DFT results

reconstructed bare monoclinic HfO₂(001) with O then replaced by 2 Cl at 5.7 per nm², recoil ejection of HfCl2 from the surface, kick along the outward normal to the group HfCl2 as a whole, which has 1 Hf-O and 2 Hf-Cl bonds to the surface and whose Hf lies 1.98 Å below the highest atom, 1.06 nm² cell at 0 K | r²SCAN | pre-recoil Hf–O bond distance between the kicked species and the surface 2.01 Å | mean length of its Hf–Cl bonds with the surface prior to the kick 2.49 Å | ⟨d(Hf-Cl)⟩ within the group before the kick 2.30 Å | net Bader charge on the group before the kick 1.27 e | Bader charge on the kicked Hf atom before the kick 2.40 e | average net atomic charge (Bader) per Cl atom bonded to it before the recoil is applied -0.64 e